Simulation summary

## ordered In$_{0.25}$Ga$_{0.75}$As in Pm, neutral point defect In$_\text{i}$, 32-atom cell
HSE06 results
remark: doubtful: a label or description may not fit the structure that was computed
calculated widest gap near the Fermi level: 0.769 eV
calculated gap between filled and empty levels: 0.000 eV
lab value: In0.25Ga0.75As (alloy, F-43m): band gap 1.18 eV (film, strained on GaAs, optical measurement)

## Ti$_{4}$CO$_{5}$ (100) in C2/m, 12.2 Å film
HISS results
density of states within about 0.2 eV of the Fermi level: 0.136 states/eV per atom

## ordered TiIrSi$_{0.5}$Ge$_{0.5}$ in P$\bar{6}$m2
vdW-DF-cx results
remark: doubtful: the cell and its end members may not have kept one structure
energy of mixing from TiIrGe and TiIrSi in the P-6m2 structure: 7.245 meV/atom

## ScGeTe$_{3}$ in P2$_{1}$/m, nanosheet, 2 layers
rVV10 results
cleavage energy: 0.4 J/m2